CsRbSrH4 in Cmcm, on the lattice of CsRbCaH4 by PBEsol -> elastic Debye temperature 226.5 K
RbAg2PS4 in No. 121 by PBEsol -> elastic Debye temperature 216.6 K
KIrSe2 in P-3m1 by PBEsol -> elastic Debye temperature 257.2 K
CuAl3P2Se2 in No. 115 by PBEsol -> elastic Debye temperature 378.3 K
Al4NP2As in Pmm2 by GFN1-xTB (tight binding) -> elastic Debye temperature 442.5 K
hcp aluminium by PBEsol -> elastic Debye temperature 385.3 K [measured: Al (phase not stated): Debye temperature 398 K (19 to 773 K, calorimetric, heat capacity Debye fit)]
CsLi2Cl3 in No. 115 by LDA -> elastic Debye temperature 231.0 K
RaPdCl6 in No. 166 by r2SCAN -> elastic Debye temperature 183.6 K
half-Heusler ErNiBi in No. 216 by r2SCAN -> elastic Debye temperature 261.7 K
Ta2Nb3Pd in No. 65 by r2SCAN -> elastic Debye temperature 286.5 K
Y4CoIrPd in P2/m by PBEsol -> elastic Debye temperature 255.7 K
Sr2Mg2ZnHg3Si4 in No. 8, in the unit cell of Sr2Mg2ZnCu3Si4 by PBEsol -> elastic Debye temperature 305.8 K
MoIrCo in No. 11 by r2SCAN -> elastic Debye temperature 447.9 K
YSc2AlN4 in No. 8 by PBEsol -> elastic Debye temperature 741.8 K
strontium indium oxide in No. 139 by PBEsol+D3(BJ) -> elastic Debye temperature 400.1 K
CaLa2PbO6 in No. 148 by r2SCAN -> elastic Debye temperature 356.0 K